First-principles data

HSE06 on r2SCAN geometries run on InGaZnO4 in a low-density amorphous state at 5.53 g/cm³, In atom (bonded to 5 O at 2.05 to 2.38 Å), defect-free, melt-quenched sample 3 (remark: such values missed their lab check, which had only other elements; a learned potential made the glass) finished: C_Q(¹¹⁵In) = 159 MHz